[LDA] TiSrF6(11-20) (space group R-3m, No. 166), 10.7 Å thick film: computed lowest direct band-gap energy E_dir = 4.244 eV